formula	space group	theory	remark	formation energy per atom [eV/atom]
Mg3HfTi2Pt6	Cmmm	MS-PBEl	doubtful: it includes the strain energy of another functional's geometry	-0.97
CaCu2Ga	R-3m	optB86b-vdW	-	-0.27
Na4C4P3N	Pmm2	LDA	doubtful: it includes the strain energy of another functional's geometry	0.56
dicobalt nitride	P42/mnm	PBEsol	doubtful: two programs disagree under PBEsol	-0.09
Mo2WSi3C6	P3m1	r²SCAN	-	0.09
RhAu5	C2/m	N12	-	0.08
Ni2AuCuIn2	P-6m2	PBEsol	-	0.05
Cu2HgPbS3Se	Cc	r²SCAN	-	-0.29